* monoclinic gold(III) phosphate (AuPO4) (C2/c): HSE06 with spin-orbit coupling where it matters, at 300 K density of states effective mass for electrons mde with the HSE06 hybrid functional 4.61 m0
* rhombohedral Ca1 N2 Th1 (R-3m): HSE06 with spin-orbit coupling where it matters, at 300 K density of states effective mass for electrons mde with the HSE06 hybrid functional 1.13 m0